DFT (r2SCAN) predicts that the point defect B_{O} in indium gallium zinc oxide (ZnInGaO₄) (space group R3m, #160) (ordered supercell, O site with 3 Ga + 1 Zn neighbours, charge state +3, B relaxed off-site (interstitial–vacancy-like)) (remark: its structure depends on the supercell's size) has a distance from B to O (the nearest O among the neighbors of B and of its starting site) of 1.39 Å, a stretching force constant between B and O (the nearest O among the neighbors of B and of its starting site) of 21.3 eV/Å², a distance from B to O (the 2nd nearest O among the neighbors of B and of its starting site) of 1.40 Å, a stretching force constant between B and O (the 2nd nearest O among the neighbors of B and of its starting site) of 19.0 eV/Å², a distance from B to O (the 3rd nearest O among the neighbors of B and of its starting site) of 1.41 Å and a stretching force constant between B and O (the 3rd nearest O among the neighbors of B and of its starting site) of 17.9 eV/Å².